Calculated properties

Within LAK on r2SCAN geometries, an O atom (neighbours Ga at 1.82 Å (which has 4 O), Zn at 1.87 Å (4 O), Zn at 1.95 Å (5 O); 2.42 Å from the defect) at interstitial H (charge 0; as H on metal; nearest metals Zn at 1.6 Å, Zn at 1.8 Å, Zn at 2.4 Å, Zn at 3.2 Å and Zn at 3.3 Å) in amorphous multicomponent oxide with In, Ga and Zn cations in a mole ratio of 5:1:6 (remark: a learned potential made the glass; the structure isn't a minimum in HSE06; this form is never the stable one in HSE06) is found to have a net s spin on the atom (in its PAW sphere) of 0.004 electrons and a net p spin on the atom (in its PAW sphere) of 0.117 electrons. Within r²SCAN, an O atom (neighbours Ga at 1.92 Å (which has 4 O), Zn at 1.98 Å (4 O), In at 2.27 Å (4 O), In at 2.33 Å (6 O); 3.16 Å from the defect) at an O vacancy (charge +1; the missing O was bonded to 1 In, 1 Ga and 1 Zn; nearest metals In at 2.3 Å, Zn at 2.3 Å, Ga at 2.6 Å, Zn at 3.2 Å and Zn at 3.4 Å) in amorphous InGaZnO4 of low density (5.53 g/cm³) (remark: a learned potential made the glass; it may ionize in a larger cell) is found to have a net s spin on the atom (in its PAW sphere) of 0.008 electrons and a net p spin on the atom (in its PAW sphere) of 0.037 electrons.